We ran PBEsol + dilute-defect thermodynamics on TiSi (Pnma) (0.2 at.% excess Si) (remark: the same calculation in r2SCAN missed its lab check on diffusion in compounds; a lower path may exist) and found that its effective activation energy for diffusion along c via the Si antisite-vacancy pair at 300 °C (formation + migration) is 3.37 eV and its effective activation energy for diffusion along c via the Ti antisite-vacancy pair at 300 °C (formation + migration) is 12.90 eV. When YSi (Cmcm) (0.2 at.% excess Y) is calculated with RPBE + dilute-defect thermodynamics (remark: the same calculation in r2SCAN missed its lab check on diffusion in compounds; a lower path may exist), the effective activation energy for diffusion along c via the Si antisite-vacancy pair at 300 °C (formation + migration) is 10.60 eV, the effective diffusion activation energy parallel to c at 300 °C, divacancy mechanism, including formation and migration terms is 4.53 eV and the effective activation energy of Si interstitial diffusion along the c axis at 300 °C (formation + migration) is 5.37 eV. We ran r²SCAN + dilute-defect thermodynamics on RhSi (P213) (0.2 at.% excess Rh) (remark: this method missed its lab check on diffusion in compounds; a lower path may exist) and found that its total effective activation energy Q for diffusion by the Si antisite/vacancy defect pair at 300 °C, sum of formation and migration terms is 10.91 eV and its effective diffusion activation energy at 300 °C, divacancy mechanism, including formation and migration terms is 3.42 eV. We ran r²SCAN + dilute-defect thermodynamics on ZrSi2 (Cmcm) (0.2 at.% excess Zr) (remark: this method missed its lab check on diffusion in compounds; a lower path may exist) and found that its total effective activation energy Q_b for diffusion parallel to the b axis by the Si antisite/vacancy defect pair at 300 °C, sum of formation and migration terms is 13.21 eV, its total effective activation energy Q_b for diffusion parallel to the b axis by the Zr antisite/vacancy defect pair at 300 °C, sum of formation and migration terms is 2.51 eV and its effective activation energy for diffusion via Zr interstitials along the b axis at 300 °C (formation + migration) is 8.38 eV. When ScSi (Cmcm) (0.2 at.% excess Sc) is calculated with PBEsol + dilute-defect thermodynamics (remark: the same calculation in r2SCAN missed its lab check on diffusion in compounds; a lower path may exist), the effective activation energy for diffusion along c via the Si antisite-vacancy pair at 300 °C (formation + migration) is 11.62 eV. When Ti5Si3 (P6_3/mcm) (0.2 at.% excess Si) is calculated with r²SCAN + dilute-defect thermodynamics (remark: this method missed its lab check on diffusion in compounds; a lower path may exist; uses lower magnetic states in which it wasn't relaxed), the effective activation energy for diffusion along c via the Si antisite-vacancy pair at 300 °C (formation + migration) is 4.43 eV. When Pd2Si (P-62m) (0.2 at.% excess Si) is calculated with PBEsol + dilute-defect thermodynamics (remark: the same calculation in r2SCAN missed its lab check on diffusion in compounds; a lower path may exist; the crystal distorts easily, so it may depend on the cell), the effective activation energy for diffusion along c via the Si antisite-vacancy pair at 300 °C (formation + migration) is 2.76 eV. When CaSi (Cmcm) (0.2 at.% excess Si) is calculated with r²SCAN + dilute-defect thermodynamics (remark: this method missed its lab check on diffusion in compounds; a lower path may exist; uses lower magnetic states in which it wasn't relaxed), the effective activation energy for diffusion along c via the Si antisite-vacancy pair at 300 °C (formation + migration) is 0.85 eV and the effective activation energy of Si interstitial diffusion along the c axis at 300 °C (formation + migration) is 1.78 eV.